According to r2SCAN meta-GGA, the (11-20) surface of rhombohedral AlBiO3 in R3c (5.4-Å-thick slab) has an EA of 1.85 eV.